First-principles data

When Hg5S3Se2 (R3m) is calculated with GGA-PBEsol, the formation energy is -0.18 eV/atom.
We ran PET-OMat-S (machine-learned potential) on InCu2BiSb2 (#160) and found that its formation energy is 0.07 eV/atom.
When ordered LiTa0.5Nb0.5Se3 (#148) is calculated with GGA-PBE (remark: doubtful: it includes the strain energy of another functional's geometry), the formation energy is -0.74 eV/atom.
We ran GGA-PBE on Sr4MgTi3O10 (#119) and found that its formation energy is -2.75 eV/atom.